Relaxed structures from a DFT study of O3 adsorbed on Ru(10-15) precovered with 1.8 (EtCp) per nm²

They can include metastable forms and reference structures, such as a clean host or a free molecule. Learned potentials proposed many of the starting structures, and made any amorphous part.

A slab (C21H27O3Ru100), relaxed in rev-vdW-DF2 with the first 50 atoms held:
151
Lattice="14.2115 0 0 -6.4626 11.9131 0 0 0 25" pbc="T T F"
Ru 7.378 0.919 6
Ru 6.086 3.301 6
Ru 4.793 5.684 6
Ru 3.501 8.067 6
Ru 2.208 10.449 6
Ru 0.273 0.148 6.134
Ru -1.02 2.53 6.134
Ru -2.312 4.913 6.134
Ru -3.605 7.296 6.134
Ru -4.897 9.678 6.134
Ru 4.793 1.058 6.803
Ru 3.501 3.441 6.803
Ru 2.208 5.824 6.803
Ru 0.916 8.206 6.803
Ru -0.377 10.589 6.803
Ru 11.899 0.287 6.937
Ru 10.607 2.67 6.937
Ru 9.314 5.053 6.937
Ru 8.022 7.435 6.937
Ru 6.729 9.818 6.937
Ru 2.208 1.198 7.607
Ru 0.916 3.581 7.607
Ru -0.377 5.963 7.607
Ru -1.669 8.346 7.607
Ru -2.962 10.729 7.607
Ru 9.314 0.427 7.741
Ru 8.022 2.81 7.741
Ru 6.729 5.192 7.741
Ru 5.437 7.575 7.741
Ru 4.144 9.957 7.741
Ru -0.377 1.338 8.411
Ru -1.669 3.72 8.411
Ru -2.962 6.103 8.411
Ru -4.254 8.485 8.411
Ru -5.547 10.868 8.411
Ru 6.729 0.567 8.544
Ru 5.437 2.949 8.544
Ru 4.144 5.332 8.544
Ru 2.852 7.714 8.544
Ru 1.559 10.097 8.544
Ru 11.25 1.477 9.214
Ru 9.957 3.86 9.214
Ru 8.665 6.242 9.214
Ru 7.372 8.625 9.214
Ru 6.08 11.008 9.214
Ru 4.144 0.706 9.348
Ru 2.852 3.089 9.348
Ru 1.559 5.471 9.348
Ru 0.267 7.854 9.348
Ru -1.026 10.237 9.348
Ru 8.672 1.624 10.012
Ru 7.375 4 10.023
Ru 6.084 6.388 10.012
Ru 4.791 8.772 10.005
Ru 3.503 11.151 10.001
Ru 1.565 0.842 10.132
Ru 0.276 3.232 10.115
Ru -1.008 5.615 10.129
Ru -2.301 7.998 10.118
Ru -3.603 10.385 10.131
Ru 6.081 1.76 10.792
Ru 4.781 4.151 10.767
Ru 3.497 6.53 10.793
Ru 2.21 8.91 10.793
Ru 0.911 11.288 10.795
Ru 13.177 0.983 10.941
Ru 11.881 3.356 10.947
Ru 9.316 8.132 10.931
Ru 10.585 5.75 10.953
Ru 8.003 10.506 10.957
Ru 3.453 1.861 11.61
Ru 2.18 4.27 11.634
Ru 0.9 6.65 11.65
Ru -1.696 11.416 11.639
Ru 10.575 1.118 11.716
Ru 9.303 3.502 11.72
Ru 8.008 5.889 11.709
Ru 6.698 8.263 11.717
Ru -0.39 9.043 11.65
Ru 5.417 10.639 11.711
Ru 0.899 2.033 12.316
Ru -0.422 4.414 12.328
Ru -1.68 6.766 12.326
Ru -2.956 9.19 12.31
Ru -4.295 11.548 12.343
Ru 7.995 1.222 12.459
Ru 6.685 3.644 12.535
Ru 5.384 6.046 12.467
Ru 4.099 8.389 12.471
Ru 2.807 10.779 12.477
Ru 12.591 2.206 13.15
Ru 11.31 4.585 13.087
Ru 10.005 6.967 13.147
Ru 8.73 9.288 13.134
Ru 7.405 11.763 13.147
Ru 4.097 3.776 13.22
Ru 2.875 6.224 13.23
Ru 1.613 8.589 13.231
Ru 0.322 10.951 13.229
Ru 5.453 1.408 13.264
H 3.993 11.215 14.589
C 7.067 3.443 14.724
C 6.142 4.542 14.748
H 6.43 5.596 14.812
H -1.956 9.711 14.8
H 8.143 3.557 14.862
H -1.02 7.3 14.894
C 0.137 0.845 15.113
H 9.38 1.489 15.145
C -0.525 2.162 15.115
C 6.311 2.229 15.097
C 8.855 6.944 15.079
C 8.303 8.304 15.079
C 4.822 4.08 15.186
H 8.269 6.043 15.231
C -4.802 9.216 15.231
C 12.04 0.53 15.312
C 12.275 1.945 15.308
C 4.933 2.627 15.289
H 1.994 4.259 15.32
C 10.265 7.034 15.336
C -3.584 8.415 15.305
H 7.255 8.515 15.301
C 6.853 11.765 15.265
H 1.186 0.706 15.39
H -0.003 3.087 15.352
C 4.275 11.757 15.529
H 6.767 1.399 15.638
H 3.861 5.947 15.617
C -2.234 8.98 15.591
H -4.815 10.23 15.633
H 6.991 10.754 15.65
H 11.555 2.686 15.654
H -3.296 6.229 15.675
H 4.181 1.983 15.754
C -1.127 7.953 15.782
C 9.587 0.751 15.939
H -0.158 8.454 15.933
O 3.072 0.218 16.133
H 8.674 0.156 16.088
C 3.927 4.928 16.063
C 2.525 4.36 16.283
H 4.425 10.948 16.267
H -2.356 9.608 16.497
H -1.315 7.309 16.655
H 2.56 3.367 16.756
H 9.803 1.292 16.874
H 1.934 5.025 16.93
H 4.426 5.068 17.042
O 3.303 0.114 17.455
O -3.474 10.876 17.994

A slab (C21H27O3Ru100, net moment 1.8 μB), relaxed in rev-vdW-DF2 with the first 50 atoms held:
151
Lattice="14.2115 0 0 -6.4626 11.9131 0 0 0 25" pbc="T T F"
Ru 7.378 0.919 6
Ru 6.086 3.301 6
Ru 4.793 5.684 6
Ru 3.501 8.067 6
Ru 2.208 10.449 6
Ru 0.273 0.148 6.134
Ru -1.02 2.53 6.134
Ru -2.312 4.913 6.134
Ru -3.605 7.296 6.134
Ru -4.897 9.678 6.134
Ru 4.793 1.058 6.803
Ru 3.501 3.441 6.803
Ru 2.208 5.824 6.803
Ru 0.916 8.206 6.803
Ru -0.377 10.589 6.803
Ru 11.899 0.287 6.937
Ru 10.607 2.67 6.937
Ru 9.314 5.053 6.937
Ru 8.022 7.435 6.937
Ru 6.729 9.818 6.937
Ru 2.208 1.198 7.607
Ru 0.916 3.581 7.607
Ru -0.377 5.963 7.607
Ru -1.669 8.346 7.607
Ru -2.962 10.729 7.607
Ru 9.314 0.427 7.741
Ru 8.022 2.81 7.741
Ru 6.729 5.192 7.741
Ru 5.437 7.575 7.741
Ru 4.144 9.957 7.741
Ru -0.377 1.338 8.411
Ru -1.669 3.72 8.411
Ru -2.962 6.103 8.411
Ru -4.254 8.485 8.411
Ru -5.547 10.868 8.411
Ru 6.729 0.567 8.544
Ru 5.437 2.949 8.544
Ru 4.144 5.332 8.544
Ru 2.852 7.714 8.544
Ru 1.559 10.097 8.544
Ru 11.25 1.477 9.214
Ru 9.957 3.86 9.214
Ru 8.665 6.242 9.214
Ru 7.372 8.625 9.214
Ru 6.08 11.008 9.214
Ru 4.144 0.706 9.348
Ru 2.852 3.089 9.348
Ru 1.559 5.471 9.348
Ru 0.267 7.854 9.348
Ru -1.026 10.237 9.348
Ru 8.668 1.622 10.019
Ru 7.374 3.997 10.025
Ru 6.086 6.393 10.011
Ru 4.793 8.775 10.006
Ru 3.507 11.152 10.001
Ru 1.557 0.84 10.131
Ru 0.275 3.234 10.114
Ru -1.009 5.612 10.128
Ru -2.298 7.998 10.114
Ru -3.611 10.382 10.117
Ru 6.075 1.759 10.802
Ru 4.785 4.155 10.766
Ru 3.498 6.534 10.792
Ru 2.209 8.91 10.79
Ru 0.9 11.288 10.802
Ru 13.178 0.979 10.945
Ru 11.879 3.355 10.948
Ru 9.31 8.133 10.933
Ru 10.583 5.746 10.951
Ru 8.008 10.512 10.964
Ru 3.444 1.908 11.571
Ru 2.175 4.279 11.632
Ru -0.394 9.037 11.642
Ru 10.575 1.116 11.717
Ru 9.302 3.503 11.72
Ru 8.006 5.894 11.706
Ru 0.894 6.657 11.651
Ru 6.7 8.267 11.717
Ru 5.427 10.642 11.715
Ru -1.691 11.416 11.67
Ru 0.893 2.051 12.316
Ru -0.42 4.412 12.327
Ru -1.683 6.763 12.324
Ru -2.958 9.136 12.301
Ru -4.242 11.58 12.372
Ru 7.98 1.232 12.47
Ru 6.681 3.631 12.532
Ru 5.382 6.049 12.471
Ru 4.099 8.392 12.471
Ru 2.801 10.783 12.472
Ru 11.312 4.586 13.088
Ru 9.997 6.963 13.149
Ru 8.726 9.293 13.136
Ru 12.594 2.209 13.15
Ru 4.088 3.799 13.223
Ru 2.869 6.228 13.227
Ru 1.618 8.585 13.227
Ru 0.375 10.929 13.25
Ru 7.44 11.78 13.15
Ru 5.411 1.394 13.31
O -2.496 11.807 13.513
H 4.037 11.217 14.592
C 7.073 3.537 14.7
C 6.078 4.574 14.744
H 8.142 3.713 14.838
H 6.304 5.645 14.809
H -1.98 9.714 14.831
H -1.057 7.317 14.969
C 0.176 0.868 15.099
C -0.502 2.179 15.105
C 6.397 2.281 15.079
C 8.814 6.976 15.062
C 8.264 8.338 15.062
H 9.424 1.479 15.192
C 4.797 4.035 15.202
H 8.22 6.078 15.206
C -4.835 9.244 15.241
C 12.085 0.528 15.32
C 12.303 1.946 15.31
C 5.004 2.583 15.309
H 0.01 3.111 15.338
H 1.976 4.198 15.317
C 10.221 7.061 15.345
C -3.624 8.442 15.336
H 7.216 8.551 15.284
C 6.903 11.776 15.269
H 1.227 0.748 15.361
C 4.326 11.743 15.537
H 6.922 1.458 15.564
C -2.271 9.004 15.634
H -4.868 10.261 15.632
H 11.577 2.68 15.658
H 3.832 5.866 15.737
H -3.347 6.252 15.688
H 7.051 10.769 15.658
H 4.323 1.919 15.843
C -1.174 7.97 15.853
C 9.638 0.727 15.972
H -0.204 8.465 16.019
H 8.728 0.125 16.114
C 3.893 4.826 16.124
C 2.489 4.249 16.293
H 4.486 10.924 16.262
H -2.38 9.653 16.525
H 2.514 3.236 16.723
H -1.383 7.331 16.725
O 3.061 0.154 16.93
H 9.858 1.252 16.914
H 1.887 4.881 16.963
H 4.383 4.902 17.115
O 2.643 0.68 17.984
